Calculated properties

Ba2Sb2O7 (Imma, orthorhombic) / WC / theoretical E_g^dir 1.428 eV
Ba2Ca2BiTe2Br (I4/mmm, tetragonal) / B1WC / average volume per atom 37.3 A^3/atom
CaSbS2Br (C2/m, monoclinic) / PET-MAD-S 1.6+D3(BJ) (machine-learned potential) / bulk modulus K 30 GPa
H4PbNCl3 (R3, rhombohedral) / LDA (remark: doubtful: it includes the strain energy of another functional's geometry) / E_form -0.96 eV atom⁻¹
Lu2BiPO6 (R3m) / HSE06 (remark: doubtful) / harmonic average of the effective mass of holes over crystal directions 5.787 mₑ
B3PSb2 (P3m1, trigonal) / PET-OMat-S (machine-learned potential) (remark: without LO-TO splitting) / maximum zone-center phonon frequency (no LO-TO splitting) 740 cm^-1
Ba2HfS4 (I4/mmm, tetragonal) / PBEsol / E_form -1.99 eV atom⁻¹
MoN2 (P63/mmc, hexagonal), at 5 GPa / r2SCAN (remark: without LO-TO splitting) / maximum zone-center phonon frequency (no LO-TO splitting) 1154 cm^-1
TaSi (Pnma, orthorhombic), +0.5% uniaxial strain along [001] / HSEsol+SOC / theoretical bandgap 0.00 eV
TiIrZn2 (F-43m, cubic) / PBEsol / bulk modulus K 178 GPa
ordered Sn0.6Si0.3Ge0.1 (R3m, rhombohedral), -0.5% uniaxial strain along [11-20] / r2SCAN / average lateral strain 0.147 %
Na2MgZrTe4 (P2/m, monoclinic) / r2SCAN (remark: without LO-TO splitting) / maximum zone-center phonon frequency (no LO-TO splitting) 231 cm^-1